DFT results

With HSE06, we obtain for La₆Sc₂SO (#225) a transverse wave speed cT in a polycrystalline solid of 2.285 km/s and a Debye characteristic temperature from elastic data of 242.0 K.
With HSE06, we obtain for Sr₂LiSi (#38) a calculated E_gap of 0.0 eV.
With SCAN+rVV10, we obtain for Si₄Ge₃Sn (#8) ((001)-plane biaxial strain: -2%) a DOS within ~0.2 eV of EF of 0.026 states/eV per atom.
With r2SCAN, we obtain for MgZnSSe (#25) (at a pressure of 1 GPa) a maximum first-shell bond length around selenium of 2.527 Å and a ΔV/V0 of -1.544 %.
Calculations on MgPt₃O₈ (#166) with r2SCAN+D3(BJ) yield a formation energy per atom of -0.8 eV atom⁻¹.
With r2SCAN, we obtain for Ge4Sn2S4TeSe (Cm) (remark: doubtful: it relaxed to a cell whose proportions differ from the given one's by over 8%) a lowest optical-branch frequency at the BZ center (negative for an imaginary mode) of 44.73 1/cm.
Calculations on Al₇GaP₃As₄Sb (#6) with PBEsol yield an electron effective mass m* of 0.30 m0.
With HSE06, we obtain for La3YSc4Sb4 (I4mm) a DOS within ~0.4 eV of EF of 0.681 states/eV per atom.
With HSE06, we obtain for CdZn4O2Te3 (R3m) a volume per atom of 23 Å3/atom.
With PBEsol, we obtain for MgHg₃SSe₂Te (#8) ((100)-plane biaxial strain: +2.4%) a lowest optical-branch frequency at the BZ center (negative for an imaginary mode) of 24.63 1/cm.
Calculations on HfTaSi (P4/nmm) with PBEsol yield a DOS within ~0.2 eV of EF of 0.410 states/eV per atom, an intraband plasma frequency ωp (isotropic average) of 4.279 eV, a basal-plane Drude plasma energy ħω_p of 4.848 eV, a Drude plasma energy ħω_p along the c axis of 2.817 eV, a ρ0λ averaged over transport directions of 16.57 10⁻¹⁶ Ω m² and a ρ0λ within the basal plane of 13.53 10⁻¹⁶ Ω m².
With PBEsol, we obtain for Hg₆S₃SeTe₂ (#156) a K0 of 50 GPa.
Calculations on Cu₅ZnAl₂ (#65) with r2SCAN yield a DOS within ~0.2 eV of EF of 0.199 states/eV per atom.
With vdW-DF3-opt2, we obtain for hcp indium (#194) a DOS within ~0.2 eV of EF of 0.476 states/eV per atom and a Fermi velocity averaged over the Fermi surface of 12.48 10⁵ m/s.
With r2SCAN+D3(BJ), we obtain for Cd₆ZrO₈ (#225) (remark: doubtful) a direction-averaged optical dielectric constant of 4.933 and a static refractive index n(0) averaged over directions of 2.221.
Calculations on SrAsH (#160) with PBEsol+D3 yield a volume per atom of 21 Å3/atom.
Calculations on HgSbO₂I (#11) with LDA yield a formation energy per atom of -1.1 eV atom⁻¹.
With HSE06, we obtain for Ga6Si5 (R-3c) (on the lattice of Al6Si5) a lowest optical-branch frequency at the BZ center (negative for an imaginary mode) of 52.51 1/cm.
Calculations on CoNi₃Pd₂ (#156) with PBEsol yield a lowest optical-branch frequency at the BZ center (negative for an imaginary mode) of 61.34 1/cm.
With PBEsol, we obtain for La2Pt3Si (Pmm2) a resistivity ρ at 300 K of 56 μΩ·cm.
Calculations on rock salt zinc(II) oxide (#225) (under uniaxial strain of +1% in the [001] direction) with rigid-ion Morse (force field) yield a lowest optical-branch frequency at the BZ center (negative for an imaginary mode) of 292.2 1/cm.
With r2SCAN, we obtain for chalcopyrite lithium indium sulfide a lowest optical-branch frequency at the BZ center (negative for an imaginary mode) of 88.03 1/cm, a direction-averaged optical dielectric constant of 4.615, a static refractive index n(0) averaged over directions of 2.148 and an optical anisotropy Δn (ne − no) of 0.062. As measured, LiInS2 (Pna21) has a refractive index of 2.1115 (single crystal, at 1600 nm, least principal value, as-grown).
Calculations on Al4P3Sb (P3m1) (on the lattice of Ga4P3Sb) with HSE06 yield a calculated minimum direct energy gap of 1.088 eV.
With r2SCAN+D3(BJ), we obtain for K₂ThBr₆ (#162) (under uniaxial strain of +2% in the [112̄0] direction) (remark: without LO-TO splitting) a maximum zone-center phonon frequency (no LO-TO splitting) of 177 1/cm.
Calculations on Sc₂Se₂Te (#71) (+1.5% biaxial (100) strain at constant perpendicular cell length) with TASK yield a calculated E_gap of 1.5 eV.
With r2SCAN, we obtain for Ag₄Sn (#87) a unit cell dimension a of 6.575 Å, a lattice constant c of 4.274 Å, a ρ of 9.888 g cm⁻³, an average nearest-neighbour interatomic distance of 2.905 Å and a mean bond length at the Ag site for 12-fold coordination of 2.967 Å. Measurements on Ag4Sn (Mg type (hP2), P63/mmc) find a density of 10 g/cm³.
Calculations on TiCo₃B (#221) (using the ZrCo₃B cell parameters) with BEEF-vdW yield a DOS within ~0.2 eV of EF of 0.380 states/eV per atom and a highest spin moment of any atom of 0.000 Bohr magnetons.
With PET-OMat-S (machine-learned potential), we obtain for Y2CoCuC (P4/mmm) a G_VRH of 57.68 GPa, a VRH Young's modulus of 147.1 GPa, an elastic constant C11 of 217.2 GPa, an elastic constant C12 of 40.28 GPa, an elastic constant C13 of 39.22 GPa and an elastic constant C33 of 326.1 GPa.
Calculations on Ba4PBiO (I4mm) with PET-OMAD-S (machine-learned potential) yield a lowest optical-branch frequency at the BZ center (negative for an imaginary mode) of 21.44 1/cm.
With r2SCAN, we obtain for Sc₄P₃S (#221) a formation energy per atom of -1.9 eV atom⁻¹.
Calculations on SrPtGe₃ (#107) with HSE06 (remark: without LO-TO splitting) yield a maximum zone-center phonon frequency (no LO-TO splitting) of 221 1/cm.
Calculations on ZrTiC (#189) with SCAN+rVV10 yield a volume per atom of 13 Å3/atom.